Computed values

BaSnO3 (barium tin oxide) (Pm-3m, #221), cubic perovskite structure, in tension along [100], other stresses relaxed / r²SCAN (remark: past the first instability in r2SCAN) / ε_trans (⊥ load, ⊥ [010]) at ε_axial = +7.5% -1.5 % / ε_trans (⊥ load, ⊥ [010]) at ε_axial = +10% -2.0 % / ε_trans (⊥ load, ⊥ [010]) at ε_axial = +12.5% -2.3 % / ε_trans (⊥ load, ⊥ [010]) at ε_axial = +15% -2.7 % / ε_trans (⊥ load, ⊥ [010]) at ε_axial = +17.5% -3.0 % / ε_trans (⊥ load, ⊥ [010]) at ε_axial = +20% -3.3 %
Ru (P63/mmc, #194), ordered Cu-for-Ru substitution (1 per 16 Ru sites), neutral Ru15Cu cell of symmetry P-6m2, in tension along [0001], other stresses relaxed / r²SCAN (remark: run without spin, though a magnetic state lies lower at the highest stress) / transverse strain along [2-1-10] at 1% tensile strain -0.2 % / transverse strain along [2-1-10] at 2.5% tensile strain -0.6 % / transverse strain along [2-1-10] at 5% tensile strain -1.1 % / transverse strain along [2-1-10] at 7.5% tensile strain -1.5 % / transverse strain along [2-1-10] at 8.8% tensile strain -1.7 % / transverse strain along [2-1-10] at 10% tensile strain -2.0 %
Pt-Al compound PtAl2 (Fm-3m, #225), fluorite-type structure, under a constant hydrostatic tension of 2 GPa, in tension along [100], other stresses relaxed, stress and strain counted from the hydrostatic state / r²SCAN (remark: past the first instability in r2SCAN) / ε_trans (⊥ load, ⊥ [010]) at ε_axial = +10% -3.6 % / ε_trans (⊥ load, ⊥ [010]) at ε_axial = +12.5% -4.5 % / ε_trans (⊥ load, ⊥ [010]) at ε_axial = +15% -5.4 % / ε_trans (⊥ load, ⊥ [010]) at ε_axial = +17.5% -6.2 % / ε_trans (⊥ load, ⊥ [010]) at ε_axial = +20% -6.9 % / ε_trans (⊥ load, ⊥ [010]) at ε_axial = +22.5% -7.5 %
O2Si (P41212, #92), α-cristobalite structure, in tension along [100], other stresses relaxed / r²SCAN / ε_trans (⊥ load, ⊥ [010]) at ε_axial = +38.8% -20.0 % / ε_trans (⊥ load, ⊥ [010]) at ε_axial = +39.4% -19.8 % / ε_trans (⊥ load, ⊥ [010]) at ε_axial = +40% -19.6 % / ε_trans (⊥ load, ⊥ [010]) at ε_axial = +40.6% -19.2 % / ε_trans (⊥ load, ⊥ [010]) at ε_axial = +41.2% -18.9 % / ε_trans (⊥ load, ⊥ [010]) at ε_axial = +42.5% -18.2 %
NbAl3 (I4/mmm), D022 structure, in compression along [001], other stresses relaxed / r²SCAN / ε_trans (⊥ load, ⊥ [100]) at ε_axial = −0.8% 0.1 % / ε_trans (⊥ load, ⊥ [100]) at ε_axial = −2% 0.3 % / ε_trans (⊥ load, ⊥ [100]) at ε_axial = −4% 0.7 % / ε_trans (⊥ load, ⊥ [100]) at ε_axial = −6% 1.1 % / ε_trans (⊥ load, ⊥ [100]) at ε_axial = −8% 1.6 % / ε_trans (⊥ load, ⊥ [100]) at ε_axial = −10% 2.3 %
RuSi (ruthenium silicide) (Pm-3m, #221), under a constant hydrostatic pressure of 4 GPa, in tension along [111], other stresses relaxed, stress and strain counted from the hydrostatic state / r²SCAN (remark: past the first instability in r2SCAN) / ε_trans (⊥ load, ⊥ [1-10]) at ε_axial = +25% -6.3 % / ε_trans (⊥ load, ⊥ [1-10]) at ε_axial = +27.5% -6.8 % / ε_trans (⊥ load, ⊥ [1-10]) at ε_axial = +30% -7.3 % / ε_trans (⊥ load, ⊥ [1-10]) at ε_axial = +32.5% -7.8 %
Ni (Fm-3m, #225), in tension along [111], other stresses relaxed / GGA-PBEsol / ε_trans (⊥ load, ⊥ [1-10]) at ε_axial = +1% -0.2 % / ε_trans (⊥ load, ⊥ [1-10]) at ε_axial = +2.5% -0.5 % / ε_trans (⊥ load, ⊥ [1-10]) at ε_axial = +5% -1.0 % / ε_trans (⊥ load, ⊥ [1-10]) at ε_axial = +7.5% -1.3 % / ε_trans (⊥ load, ⊥ [1-10]) at ε_axial = +10% -1.7 % / ε_trans (⊥ load, ⊥ [1-10]) at ε_axial = +12.5% -1.9 %
Cu (Fm-3m), ordered alloy with Cr on 1 of 16 Cu sites, neutral Cu15Cr cell of symmetry Im-3m, in tension along [110], other stresses relaxed / r²SCAN / ε_trans (⊥ load, ⊥ [001]) at ε_axial = +8.8% 2.3 % / ε_trans (⊥ load, ⊥ [001]) at ε_axial = +10% 3.0 %
Pd2Si (P-62m), Fe2P-type structure, in tension along [10-10], other stresses relaxed / r²SCAN (remark: past the first instability in r2SCAN) / ε_trans (⊥ load, ⊥ [-12-10]) at ε_axial = +20% -15.1 % / ε_trans (⊥ load, ⊥ [-12-10]) at ε_axial = +22.5% -15.9 % / ε_trans (⊥ load, ⊥ [-12-10]) at ε_axial = +25% -16.5 % / ε_trans (⊥ load, ⊥ [-12-10]) at ε_axial = +27.5% -17.0 % / ε_trans (⊥ load, ⊥ [-12-10]) at ε_axial = +30% -17.4 % / ε_trans (⊥ load, ⊥ [-12-10]) at ε_axial = +32.5% -17.7 %
W (Pm-3n, #223), A15 structure, in tension along [100], other stresses relaxed / r²SCAN (remark: past the first instability in r2SCAN) / ε_trans (⊥ load, ⊥ [010]) at ε_axial = +15% -2.9 % / ε_trans (⊥ load, ⊥ [010]) at ε_axial = +17.5% -3.3 % / ε_trans (⊥ load, ⊥ [010]) at ε_axial = +20% -3.7 % / ε_trans (⊥ load, ⊥ [010]) at ε_axial = +22.5% -4.1 % / ε_trans (⊥ load, ⊥ [010]) at ε_axial = +25% -4.4 % / ε_trans (⊥ load, ⊥ [010]) at ε_axial = +27.5% -4.8 %
InP (indium phosphide) (F-43m, #216), ordered Be-for-In substitution (1 per 8 In sites), neutral In7BeP8 cell of symmetry F-43m, in tension along [111], other stresses relaxed / r²SCAN / transverse strain along [1-10] at 20.6% tensile strain -2.6 % / transverse strain along [1-10] at 21.2% tensile strain -2.5 % / transverse strain along [1-10] at 22.5% tensile strain -2.3 %
V (Im-3m, #229), in tension along [111], other stresses relaxed / r²SCAN / transverse strain along [1-10] at 22.5% tensile strain -6.9 % / transverse strain along [1-10] at 25% tensile strain -7.3 %
ZrN (zirconium nitride) (Fm-3m, #225), under a constant hydrostatic pressure of 8 GPa, in tension along [100], other stresses relaxed, stress and strain counted from the hydrostatic state / r²SCAN (remark: past the first instability in r2SCAN) / ε_trans (⊥ load, ⊥ [010]) at ε_axial = +10% -1.4 % / ε_trans (⊥ load, ⊥ [010]) at ε_axial = +12.5% -1.7 % / ε_trans (⊥ load, ⊥ [010]) at ε_axial = +13.4% -1.9 % / ε_trans (⊥ load, ⊥ [010]) at ε_axial = +15% -2.1 % / ε_trans (⊥ load, ⊥ [010]) at ε_axial = +17.5% -2.4 %
InAs (indium arsenide) (F-43m, #216), in compression along [111], other stresses relaxed / r²SCAN / [1-10] lateral strain at a longitudinal compressive strain of 0.8% 0.2 % / [1-10] lateral strain at a longitudinal compressive strain of 2% 0.5 % / [1-10] lateral strain at a longitudinal compressive strain of 4% 1.0 % / [1-10] lateral strain at a longitudinal compressive strain of 6% 1.5 % / [1-10] lateral strain at a longitudinal compressive strain of 8% 2.1 % / [1-10] lateral strain at a longitudinal compressive strain of 10% 2.7 %
TiN (titanium nitride) (Fm-3m, #225), ordered Cl-for-N substitution (1 per 8 N sites), neutral Ti8N7Cl cell of symmetry Fm-3m, in tension along [100], other stresses relaxed / r²SCAN / ε_trans (⊥ load, ⊥ [010]) at ε_axial = +15% -2.3 % / ε_trans (⊥ load, ⊥ [010]) at ε_axial = +17.5% -2.6 % / ε_trans (⊥ load, ⊥ [010]) at ε_axial = +20% -2.8 % / ε_trans (⊥ load, ⊥ [010]) at ε_axial = +22.5% -3.1 %
MgAl2O4 (magnesium aluminum oxide) (Fd-3m, #227), spinel structure, in tension along [100], other stresses relaxed / r²SCAN / ε_trans (⊥ load, ⊥ [010]) at ε_axial = +1% -0.4 % / ε_trans (⊥ load, ⊥ [010]) at ε_axial = +2.5% -0.9 % / ε_trans (⊥ load, ⊥ [010]) at ε_axial = +5% -1.7 % / ε_trans (⊥ load, ⊥ [010]) at ε_axial = +7.5% -2.4 % / ε_trans (⊥ load, ⊥ [010]) at ε_axial = +10% -3.0 % / ε_trans (⊥ load, ⊥ [010]) at ε_axial = +12.5% -3.6 %
NbN (niobium nitride) (Fm-3m, #225), in compression along [110], other stresses relaxed / r²SCAN (remark: in r2SCAN the structure is unstable, or nearly so, even before it's strained) / ε_trans (⊥ load, ⊥ [001]) at ε_axial = −7% 6.6 % / ε_trans (⊥ load, ⊥ [001]) at ε_axial = −8% 8.3 %
Be (P63/mmc, #194), in tension along [0001], other stresses relaxed / r²SCAN / transverse strain along [2-1-10] at 15% tensile strain -1.2 % / transverse strain along [2-1-10] at 17.5% tensile strain -1.6 % / transverse strain along [2-1-10] at 20% tensile strain -1.9 % / transverse strain along [2-1-10] at 22.5% tensile strain -2.1 % / transverse strain along [2-1-10] at 25% tensile strain -2.3 %
Ta-Al compound TaAl3 (I4/mmm, #139), D022 structure, in compression along [110], other stresses relaxed / r²SCAN (remark: past the first instability in r2SCAN) / ε_trans (⊥ load, ⊥ [001]) at ε_axial = −26% 2.6 % / ε_trans (⊥ load, ⊥ [001]) at ε_axial = −28% 2.8 % / ε_trans (⊥ load, ⊥ [001]) at ε_axial = −30% 3.4 %
ZnS (zinc sulfide) (P63mc, #186), wurtzite structure, in tension along [2-1-10], other stresses relaxed / r²SCAN / transverse strain along [0001] at 30% tensile strain -7.2 % / transverse strain along [0001] at 32.5% tensile strain -7.3 %